Calculated properties

Crystal; Space group; System; Method; ε(+/0) − Ev [eV]; Ec − ε(+/0) [eV]; ε(0/−) − Ev [eV]; Ec − ε(0/−) [eV]
AgInS2; Pna21; Sn on In's site; HSE06 hybrid DFT; 1.58; 0.02; 1.58; 0.02